Calculated properties

r2SCAN-D4/SMD//B3LYP-D4 with no outer waters run on aqueous conversion of [Mn(H2PO4)(H2O)5]²⁺ (octahedral, quintet, ligand bound by 1 phosphoryl O, protonated at phosphoryl O ×2) to [Mn(H3PO4)(OH)(H2O)4]²⁺ (octahedral, quintet, ligand bound by 1 phosphoryl O, protonated at phosphoryl O ×3), balanced by liquid water; ligand, in any protonation state: phosphate (remark: not checked against measurements) finished: standard free energy change ΔG° at 25 °C = 0.2 kJ mol⁻¹
r²SCAN run on In2O3 in the amorphous phase, In atom (bonded to 5 O; to 6 O without the defect; 2.55 Å from the defect) at interstitial H (charge +1; as a hydroxyl; nearest metals In at 2.6 Å, In at 2.6 Å, In at 2.6 Å, In at 2.7 Å and In at 2.8 Å) (remark: not checked against measurements; a learned potential made the glass; without the cell's charged background, about 0.2 eV higher per unit of positive charge; with the core hole its sign may differ) finished: In 1s binding energy shift in the initial-state approximation, relative to the In mean in the pristine film = 0.49 eV, defect-induced initial-state shift in the In 1s binding energy of the same atom = 0.36 eV
rev-vdW-DF2 run on P adatom on single-layer 1T-HfS2 (remark: the same calculation in r2SCAN+rVV10 missed its lab check on barriers) finished: activation energy for adatom hopping along the easiest direction = 0.297 eV
ωB97X-D3(BJ) run on transition state for conversion of BBr3 and CH3CH(CH3)OH into BBr2OCH(CH3)2 and HBr by homogeneous vapor-phase protonolysis, singlet reaction channel finished: length of the B-Br bond being cleaved = 2.60 Å, Mayer bond order of the breaking B–Br bond = 0.47, length of the H-O bond being cleaved = 1.17 Å, Mayer bond order of the breaking H–O bond = 0.44, forming B–O bond length = 1.45 Å, Mayer bond order of the forming B-O bond = 1.00
LAK on r2SCAN geometries run on amorphous In-Ga oxide (In:Ga = 1:2), O atom (bonded to 1 In and 3 Ga; to 1 In and 2 Ga without the defect; 3.81 Å from the defect) at an O vacancy holding one H (charge +1; as H on metal; the missing O was bonded to 1 In and 2 Ga; nearest metals Ga at 1.9 Å, In at 2.2 Å, Ga at 2.3 Å, Ga at 3.1 Å and Ga at 3.7 Å) (remark: such values missed their lab check; a learned potential made the glass) finished: C_Q(¹⁷O) = 2.57 MHz
RPBE//rev-vdW-DF2 run on reaction Ti(N(CH3)2)Cl2* → TiCl2* + N(CH3)2* on Si-terminated C49-TiSi2(021) (axes a < c < b) (remark: this method puts whole depositions too far uphill) finished: reaction energy relative to isolated adsorbed species, without coadsorbate interactions = -0.12 eV
harmonic transition-state theory on RPBE//rev-vdW-DF2 run on MoOCl4(a) → MoOCl3(a) + Cl(a) on the Mo(321) surface with a preadsorbed silicon density of 5.4 atoms/nm², 1.11 nm² of surface per periodic cell (remark: it may split as it lands; may be too fast, as any rise to the separated fragments isn't counted; further bonds break past the saddle) finished: 200 °C forward rate constant, log10(k/s⁻¹) = 11.0, 300 °C forward rate constant, log10(k/s⁻¹) = 11.3, 400 °C forward rate constant, log10(k/s⁻¹) = 11.5
DD-PBE0 on HSE06 geometries run on beta-gallium oxide (C2/m, #12), C–Sn defect pair (C_{O}–Sn_{Ga}), charge 0, spin 1/2, on the Ga site with 6 O at a mean 2.00 Å and the O site with 3 Ga at a mean 1.87 Å, about Cs symmetry, nucleus: Ga with 6 O at 1.95 to 2.11 Å, 3.36 Å from the atom with the most spin (remark: this charge is never the stable one; the isotropic part lacks core polarization) finished: gallium-69 contact hyperfine constant = -8.04 MHz, ⁶⁹Ga anisotropic hyperfine parameter b (A∥ = a + 2b) = 0.35 MHz
r²SCAN run on c-boron nitride, H–H defect pair (H_{i}–H_{i}), charge 0, C3v symmetry, atom: the defect's H nearest to B, with 1 B as neighbours finished: largest eigenvalue of the on-site force-constant matrix (all other atoms held fixed) = 37.2 eV/Å², on-site IFC (intermediate axis, other atoms fixed) = 12.4 eV/Å², lowest eigenvalue of the single-atom Hessian (all other atoms frozen) = 12.2 eV/Å², H − D isotopic difference in harmonic zero-point vibrational energy (ZPVE) = 121 meV
LAK ΔSCF on r2SCAN geometries run on amorphous 1:3:6 indium-gallium-zinc oxide, Ga atom (neighbours O at 1.83, 1.85 and 1.92 Å; H at 1.58 Å; nearest metal Ga at 2.94 Å; 1.58 Å from the defect) at an O vacancy holding one H (charge -1; as H on metal; the missing O was bonded to 1 Ga and 3 Zn; nearest metals Ga at 1.8 Å, Zn at 2.0 Å, Zn at 2.0 Å, Zn at 2.6 Å and In at 3.3 Å) (remark: not checked against measurements; a learned potential made the glass; it may ionize in a larger cell; metals trap two of the electrons, and in HSE06 such forms are almost never as stable as charge +1; without the cell's charged background, about 0.2 eV higher per unit of positive charge) finished: Ga 2p chemical shift in binding energy, referenced to the average of all Ga sites in the defect-free film = 0.06 eV
DLPNO-CCSD(T)/CBS//B3LYP-D4 plus ωB97M-V/SMD solvation run on the aqueous oxidation of the In-P bond of In(OH)2(H2O)-PH2 (a cluster model of InP) by H2O2, 3 further explicit waters, etchant at 1 mol/L, multistep oxidation (remark: this method missed its lab check; includes the metal's uptake of water; the metal may hold too few waters) finished: ΔG(INT1) relative to the separated reactants, bond intact and no new ligand but water on the metal after oxidant cleavage, 25 °C = -325.6 kJ mol⁻¹, ΔG‡(TS2) with respect to the separated reactants for In–O bond formation at 25 °C = -307.6 kJ mol⁻¹, Gibbs energy of the second intermediate relative to the separated reactants (with the bond whole and a new group other than water on the metal after the oxidant has split, 25 °C) = -326.2 kJ/mol, Gibbs free energy at 25 °C of the 3rd activated complex (In-O bond making plus 2 hydrogen transfers) minus that of the isolated reactants = -280.3 kJ mol⁻¹
r²SCAN run on Mg-for-Si substitution at the (112)[1-10] symmetric tilt grain boundary in MoSi2 with the C11b structure, 1 solute atom per 0.82 nm² (remark: not checked against measurements) finished: ΔW_sep per solute atom (Rice-Wang), solute at the most stable site of either fracture surface, negative for embrittlement = -0.71 eV, areal change in separation energy caused by the solute, for the most favorable site on either fracture surface = -0.14 J m-2, fracture-surface segregation energy, lowest over the sites of both surfaces, relative to substitutional solute in bulk MoSi2 (negative = attractive) = -1.21 eV
HISS run on an O vacancy in amorphous Ga-Zn oxide (Ga:Zn = 5:1), Fermi level at the conduction band minimum, against ½O2 (remark: a learned potential made the glass; not checked against measurements) finished: σ(E_f) over sites, q = +2 = 0.66 eV
PW6B95-D3(BJ)//ωB97X-D3(BJ) run on the gas-phase protolysis SiCl3NH2 + NH3 → SiCl2(NH2)2 + HCl finished: enthalpy change from reactants to products at 298 K = 16.4 kJ mol⁻¹
r2SCAN+rVV10 on r2SCAN geometries run on one excess W atom in hydrogenated a-SiCN at 21 at.% H, charge state q = +1, electron chemical potential at midgap, average over the cells' most stable sites (remark: not checked against measurements; the glass is a bond-switching model; the guest binds to a flaw of the glass in some cells; the glass settled further in some cells) finished: incorporation energy with respect to bulk W = 1.81 eV, solution energy (atomic W reference) = -6.55 eV
r2SCAN+rVV10 run on rs-SrO (16-f.u. supercell, 8 Sr replaced with Ba), stress-free P1 structure, one SQS configuration, axes of the pseudocubic cell with a ≤ b ≤ c (remark: this method missed its lab check) finished: polar soft-mode frequency ω_SM along a = 96 cm⁻¹, soft-mode frequency along the b axis = 129 cm⁻¹, soft-mode frequency along the c axis = 129 cm⁻¹, a-axis soft-mode contribution normalized to the a-axis ionic dielectric constant = 0.23, b-axis soft-mode contribution normalized to the b-axis ionic dielectric constant = 0.19, soft-mode fraction of the ionic dielectric constant along c = 0.22
RPBE run on a regular Si-Si bond near the interface of SiO2 on Si0.5Ge0.5(001) strained to Si, 1.6 Å into the Si0.5Ge0.5 from interface 1, total charge 0, reaction: Si-Si + NH3 → Si-NH2 + H-Si (remark: one path at one site in one model; an end point may not be fully relaxed; the start differs between HSE06 and r2SCAN; not checked against measurements) finished: activation barrier in the forward direction = 2.43 eV, energy change of the reaction (products minus reactants) = 0.91 eV
r²SCAN run on Bi atom inserted into amorphous Ru72B28, seeded in the largest open-volume sites and relaxed, site-averaged (remark: this method missed its lab check; a learned potential made the glass; some hops end in hardly any well; single hops understate the barrier to diffusion) finished: minimum migration energy for one hop = 2.42 eV
LAK on r2SCAN geometries run on amorphous In-Ga oxide (In:Ga = 2:1), In atom (with a share of the trapped electrons; neighbours O at 2.20, 2.20, 2.26, 2.27 and 2.42 Å; nearest metal In at 2.84 Å; 3.72 Å from the defect) at interstitial H (charge -1; as a hydroxyl; nearest metals In at 2.5 Å, In at 2.6 Å, In at 2.7 Å, Ga at 2.8 Å and Ga at 3.1 Å) (remark: such values missed their lab check, which had only other elements; a learned potential made the glass; metals trap two of the electrons, and in HSE06 such forms are almost never as stable as charge +1; includes a lasting rearrangement of the glass; the sign means little, as η is near 1) finished: C_Q(¹¹⁵In) = -221 MHz, η_Q = 0.90
a mean-field microkinetic model on RPBE//rev-vdW-DF2 (worse than guessing on published processes) run on thermal ALD of CuAl on Al/Cu-terminated η2-CuAl(001) (axes b < c < a) from Cu(acac)2, then AlI3, then H2, doses: 10 Pa for 2 s then 100 Pa for 10 s then 100 Pa for 10 s, with 5 s purges, acac: acetylacetonate (remark: this model missed its lab check; growth from the precursor alone may be false; the precursor already loosens a ligand as it lands; the model has no sink for the precursor's carbon, so any that stays limits growth; saturation is unsure, as dense layers rebuild the surface; no growth of CuAl, with solid C favoured; that may be false, as this functional puts deposition too far uphill) finished: net growth per cycle (GPC) of Al at 100 °C = 0.00 atoms/nm², net growth per cycle (GPC) of Cu at 100 °C = 0.00 atoms/nm²
r2SCAN-D4/SMD//B3LYP-D4 with 12 explicit outer waters run on formation of [Ce(C6H12NO4)(H2O)4]²⁺ and 4 H2O from [Ce(H2O)8]³⁺ and C6H12NO4⁻ in aqueous solution, ligand, in any protonation state: bicinate (remark: the same calculation in ωB97M-V/SMD missed its lab check; the method's mean absolute error on like measurements is 2.9 log units; Ce's f orbital was held fixed, which can move it by several kJ/mol) finished: decadic logarithm of the complexation constant at 25 °C = 8.6
GGA-PBEsol run on Ga-doped antipolar orthorhombic Pbca ZrO2 with 6.25% Ga on the cation sites and 1.56% charge-compensating O vacancies on the O sites, lattice-matched to the polar phase's (111) plane under +2% biaxial strain, own minimum-energy orientation, cation disorder from a single Zr30Ga2O63 SQS (remark: not checked against measurements) finished: film energy relative to the polar orthorhombic phase (Pca2_1) film = 12.6 meV per formula unit
r2SCAN+rVV10 run on amorphous InGaZnO4, reaction Ga-O + H2O → Ga-OH + H-O of one molecule with one Ga-O bond, at one 1.91 Å bond picked for a low transition state, with the attacked Ga bonded to 5 O, and the leaving O to 2 Ga and 1 In at angles of 104° and 105° to the bond, with the molecule beside it, before it reacts (remark: a learned potential made the glass; other bonds change too) finished: atoms-in-molecules (AIM) charge on the Ga undergoing attack = 1.94 e, net Bader charge on the departing O = -1.29 e, Bader effective charge of the O atom originating from the molecule = -1.34 e, Bader charge on the transferred H atom = 0.64 e
PBE0-D3(BJ)/SMD//B3LYP-D4 run on the aqueous cleavage of the Si-N bond of Si(NH2)3-N(CH3)SiH3 (a cluster model of SiCN) by water, 3 further explicit waters, in pure water, associative path (remark: this method missed its lab check; ωB97M-V's Si-N barriers are far below those from measured etch rates) finished: Gibbs free energy barrier at 25 °C (largest rise from the reactants or any preceding minimum) = 81.0 kJ mol⁻¹, log10 k (Eyring, per bond, k in s⁻¹, 25 °C, pure water) = -1.4